DFT results

Compound; Symmetry; System; measured; Method; Remark; Result
Sn4GeSiC2; Pm, no. 6; +4.5% strain along the [100] axis, no transverse cell relaxation; -; PBEsol; -; "density of states within about 0.2 eV of the Fermi level 0.271 states/eV per atom; energy relative to the unstrained cell 18.51 meV/atom; uniaxial stress, positive in tension 5.714 GPa"
GdSnO; P4/nmm; -; -; TASK; -; "density of states within about 0.2 eV of the Fermi level 0.163 states/eV per atom; spin polarisation near the Fermi level 1.91 %; largest spin moment on one atom 6.752 μB"
Si5C2Sn3; Cm; -; -; BEEF-vdW; -; density of states within about 0.2 eV of the Fermi level 0.198 states/eV per atom
D019 Fe3Ga; -; -1% uniaxial strain parallel to [0001]; unstrained Fe3Ga (Fm-3m): ordered moment = 1.5 μB (for Fe, 298 K, site A); LDA; -; "density of states within about 0.2 eV of the Fermi level 0.877 states/eV per atom; spin polarisation near the Fermi level 24.12 %; largest spin moment on one atom 1.972 μB; energy relative to the unstrained cell 1.031 meV/atom; uniaxial stress, positive in tension -3.171 GPa"
hcp In; P63/mmc, no. 194; -; -; r²SCAN; -; "density of states within about 0.2 eV of the Fermi level 0.463 states/eV per atom; mean Fermi velocity 13.97 10⁵ m/s"
Sc2SbTe; Pmmn, no. 59; -; -; optB88-vdW; -; density of states within about 0.2 eV of the Fermi level 0.515 states/eV per atom
Sc4Bi2SeS; I-4m2, no. 119; constrained to the In4Bi2SeS lattice; -; r²SCAN; -; density of states within about 0.2 eV of the Fermi level 0.661 states/eV per atom
CaScAl6; P4/mmm; -; -; r²SCAN; -; density of states within about 0.2 eV of the Fermi level 0.322 states/eV per atom
Nb4GaC2As; P-6m2, no. 187; under an applied pressure of 3 GPa; -; LAK; -; density of states within about 0.2 eV of the Fermi level 0.318 states/eV per atom
HfNbSe2Te2; C2/m, no. 12; +1% equibiaxial strain in (100); -; r2SCAN+rVV10; -; "density of states within about 0.2 eV of the Fermi level 0.483 states/eV per atom; energy relative to the unstrained cell 1.768 meV/atom; mean in-plane stress, positive in tension 1.134 GPa"
PdAg2O; Cmcm, no. 63; -; -; optPBE-vdW; -; density of states within about 0.2 eV of the Fermi level 0.243 states/eV per atom
Hf6AlGaN; P3m1, no. 156; -; -; HISS; -; density of states within about 0.2 eV of the Fermi level 0.585 states/eV per atom
Ag9Au; Pmmm, no. 47; -; -; LDA; doubtful: the k-mesh, or the interpolation on it, may be too coarse; density of states within about 0.2 eV of the Fermi level 0.267 states/eV per atom
AlB2; P6/mmm, no. 191; +2.4% shear, axes [11-20] and [1-100]; -; TPSS; -; density of states within about 0.2 eV of the Fermi level 0.123 states/eV per atom
Fe3CoPdCu; P3m1, no. 156; -; -; r²SCAN; -; "density of states within about 0.2 eV of the Fermi level 0.725 states/eV per atom; spin polarisation near the Fermi level -63.49 %; largest spin moment on one atom 3.025 μB; orbital moment of the most magnetic element 0.054 μB"
Sr2LiAgIn4Si2; Amm2, no. 38; -; -; HSE06; -; density of states within about 0.2 eV of the Fermi level 0.166 states/eV per atom
CuCl2; -; sheet; -; PBEsol; doubtful: a missing or small moment may come from starting with too little spin, or none; density of states within about 0.2 eV of the Fermi level 1.061 states/eV per atom
Mo2CoGe; F-43m, no. 216; constrained to the Fe2CoGe lattice; -; r²SCAN; -; "density of states within about 0.2 eV of the Fermi level 0.536 states/eV per atom; mean Fermi velocity 3.517 10⁵ m/s; spin polarisation near the Fermi level 73.43 %; largest spin moment on one atom 0.772 μB"
LiNiO2; C2/c, no. 15; -; -; PBEsol; -; "density of states within about 0.2 eV of the Fermi level 0.159 states/eV per atom; spin polarisation near the Fermi level 93.38 %; largest spin moment on one atom 0.708 μB"
MnFe3C4; Pmm2, no. 25; constrained to the MnFe3B4 lattice; -; HISS; doubtful: a control may not isolate what it is meant to, or may not be quite as described; "density of states within about 0.2 eV of the Fermi level 0.253 states/eV per atom; spin polarisation near the Fermi level 34.92 %; largest spin moment on one atom 3.163 μB"
ZrZnPbAl; Pmmm, no. 47; -1.6% equibiaxial strain in (001); -; GAM; -; "density of states within about 0.2 eV of the Fermi level 0.433 states/eV per atom; energy relative to the unstrained cell 4.997 meV/atom; mean in-plane stress, positive in tension -2.490 GPa"
Mo2Co; I4/mcm, no. 140; -; -; r²SCAN; -; density of states within about 0.2 eV of the Fermi level 0.997 states/eV per atom
La3RhTe2; I4/mmm, no. 139; constrained to the La3RhSe2 lattice; -; TM; -; density of states within about 0.2 eV of the Fermi level 0.854 states/eV per atom
Eu2ZnH6; P-3m1, no. 164; -; -; LDA+U; -; "density of states within about 0.2 eV of the Fermi level 0.010 states/eV per atom; largest spin moment on one atom 6.733 μB"
ordered Ge2.5Si0.5C2; Imm2, no. 44; -; -; vdW-DF3-opt2; -; density of states within about 0.2 eV of the Fermi level 0.246 states/eV per atom
MgIrRhAl; F-43m, no. 216; +3% equibiaxial strain in (001); -; LDA; -; "density of states within about 0.2 eV of the Fermi level 0.284 states/eV per atom; mean Fermi velocity 8.681 10⁵ m/s; energy relative to the unstrained cell 26.32 meV/atom; mean in-plane stress, positive in tension 10.03 GPa"
Y4Rh2Co2BC; I4/mmm, no. 139; -1.5% strain along the [001] axis, no transverse cell relaxation; -; PBEsol; -; "density of states within about 0.2 eV of the Fermi level 0.806 states/eV per atom; spin polarisation near the Fermi level -3.71 %; largest spin moment on one atom 0.108 μB; energy relative to the unstrained cell 4.107 meV/atom; uniaxial stress, positive in tension -4.927 GPa"
ZrIrSi; P-62m; -; -; HSE06; -; density of states within about 0.2 eV of the Fermi level 0.133 states/eV per atom
InBi; P4/nmm, no. 129; +0.8% equibiaxial strain in (110); -; mBEEF; doubtful: the k-mesh, or the interpolation on it, may be too coarse; "density of states within about 0.2 eV of the Fermi level 0.233 states/eV per atom; mean Fermi velocity 6.285 10⁵ m/s"
Cr2Ru; Fd-3m; -; -; r²SCAN; -; density of states within about 0.2 eV of the Fermi level 0.751 states/eV per atom
SnHgSe2; Cm; -; -; r²SCAN; -; "density of states within about 0.2 eV of the Fermi level 0.222 states/eV per atom; mean Fermi velocity 5.643 10⁵ m/s"
CaFeNiSi2; I-4m2, no. 119; -2% equibiaxial strain in (001); -; PBEsol; -; "density of states within about 0.2 eV of the Fermi level 0.453 states/eV per atom; energy relative to the unstrained cell 9.569 meV/atom; mean in-plane stress, positive in tension -5.209 GPa"